DFT-r2SCAN gives interstitial Ta (Taᵢ) in ScAl₇N₈ in Cm (ordered alloy) (remark: the spin is unsure; a lower state may be missing) a local moment on the Ta atom (charge 0, in its PAW sphere) of 0.39 μB.